Computed values

Formula	Symmetry	Method	Bulk modulus K [GPa]
Al2Hg5Te8	I-4m2	r²SCAN+rVV10	37
Ga5Be2Si2BAs10	I-4	r2SCAN meta-GGA	81